Crystal; Symmetry; System; Method; r_min(Re–C), charge state q = +3 [Å]; Displacement of Re from the lattice site in charge state +3 [Å]; r_min(Re–Si), charge state q = +2 [Å]; Displacement of Re from the lattice site in charge state +2 [Å]; r_min(Re–Si), charge state q = +1 [Å]; Displacement of Re from the lattice site in charge state +1 [Å]
4H-SiC; P63mc; Re on C's site, on the 2a site with 4 Si neighbours at a mean 1.89 Å; DD-RSH-CAM; 2.22; 0.98; 2.22; 0.96; 2.21; 0.96